Computed values

At the DFT (r2SCAN) level, tetragonal RhPtCu6 in P4/mmm shows an optical absorption per unit volume of a small spherical particle in water between 400 and 700 nm of 17 μm²/μm³ and an optical absorption per unit volume of a small spherical particle in water between 700 and 1350 nm of 4.5 μm²/μm³.
At the r²SCAN+rVV10 level, rock-salt ErBi shows a reflectance at a wavelength of 450 nm of 42 %, a reflectance at a wavelength of 550 nm of 41 %, a reflectance at a wavelength of 633 nm of 42 % and a reflectance at a wavelength of 650 nm of 42 %.
At the DFT (r2SCAN) level, monoclinic La2BeSiN in P21/m shows a nearest-neighbour bond length d(Be–N) of 1.62 Å, a nearest-neighbour bond length d(Be–Si) of 2.34 Å and a nearest-neighbour bond length d(La–N) of 2.46 Å.
At the DFT (r2SCAN) level, hexagonal BaMn2Al9 in P6/mmm shows an elastic stiffness C11 of 142 GPa, an elastic stiffness C12 of 51.8 GPa, an elastic stiffness C13 of 31.8 GPa, an elastic stiffness C33 of 134 GPa and an elastic stiffness C44 of 65.4 GPa.
At the DFT (r2SCAN) level, tetragonal Hf4AlGe in P4/mcc shows a density of electronic states at ε_F of 0.62 per eV per atom.
According to DFT (r2SCAN), cubic Fe2TaGa in Fm-3m has a nearest-neighbour bond length d(Fe–Ga) of 2.59 Å and a nearest-neighbour bond length d(Fe–Ta) of 2.59 Å.
At the DFT (r2SCAN) level, tetragonal CeCo9Ge4 in I4/mcm shows a density of electronic states at ε_F of 0.68 per eV per atom.
At the DFT (r2SCAN) level, orthorhombic Au3Ga2Bi in Pmmn shows a formation energy from the elements of -0.1 eV/atom.
At the r²SCAN+U level, monoclinic Li2NiMnTi2O8 in C2/m shows a Ni 3d orbital occupancy per atom of 8.2, a barycentre of the filled part of the Ni 3d band referenced to the valence band edge E_v of -2.54 eV, a Mn 3d orbital occupancy per atom of 4.8, a barycentre of the filled part of the Mn 3d band referenced to the valence band edge E_v of -4.46 eV, a Ti 3d orbital occupancy per atom of 1.9 and a barycentre of the filled part of the Ti 3d band referenced to the valence band edge E_v of -4.05 eV.
According to DFT (r2SCAN), monoclinic Sr2Cu2Ga3 in C2/m has a Sr 4d partial density of states at the Fermi level per eV per Sr atom of 0.45, a Cu 3d partial density of states at the Fermi level per eV per Cu atom of 0.11, a Ga 4s partial density of states at the Fermi level per eV per Ga atom of 0.042 and a Ga 4p partial density of states at the Fermi level per eV per Ga atom of 0.37.
At the DFT (r2SCAN) level, trigonal K3Mg2ZnF9 in P-3m1 shows an average volume of potassium atoms by Bader partitioning of 17.1 Å^3, an average volume of magnesium atoms by Bader partitioning of 4.4 Å^3, an average volume of zinc atoms by Bader partitioning of 8.3 Å^3 and an average volume of fluorine atoms by Bader partitioning of 13.8 Å^3.
At the r²SCAN+rVV10 level, tetragonal Li2ZnAt4 in I-42m shows a formation energy from the elements of -0.8 eV/atom.
According to DFT (r2SCAN), Sc4Ru2PdCu in R-3m has an interband ε_2 at 0.5 eV of 68, an interband ε_2 at 0.75 eV of 45, an interband ε_2 at 1 eV of 45, an interband ε_2 at 1.25 eV of 34, an interband ε_2 at 1.5 eV of 23 and an interband ε_2 at 2 eV of 12.
At the DFT (r2SCAN) level, rhombohedral La2Mg2Al15 in R-3m shows a density of electronic states at ε_F of 0.47 per eV per atom.
At the DFT (r2SCAN) level, rhombohedral CaMgAg2 in R-3m shows a zz component of the Ca electric-field-gradient tensor in its principal axis system of -1.42 ×10²¹ V/m², an asymmetry parameter η of the Ca EFG tensor of 0.00, an abs(C_Q) for Ca of 1.40 MHz, a highest NQR transition frequency for Ca of 0.300 MHz, a zz component of the Mg electric-field-gradient tensor in its principal axis system of 1.75 ×10²¹ V/m² and an asymmetry parameter η of the Mg EFG tensor of 0.00.
At the r²SCAN+U level, monoclinic Y2CoPtO6 in P21/c shows an elastic stiffness C46 of 4.4 GPa.